When a neutral Al vacancy (VAl) (site 3 of 4) in monoclinic In₃GaAl₄N₈ (Cm) (32-atom supercell, referenced to the pure elements) is calculated with PET-OMat-S (machine-learned potential), the formation energy is 8.28 eV.